Computed values

crystal & space group & theory & result \\
\hline
Ti3O & P312 & r2SCAN & modulus of rigidity 75 GPa; E 197 GPa \\
L12 HfIr3(100) on top of fcc Cu(100) & - & r2SCAN+rVV10 & work of separation W_sep 4.04 J m⁻²; shortest interatomic distance across the interface 2.42 Å; ΔΦ (film relative to the substrate) 0.538 eV \\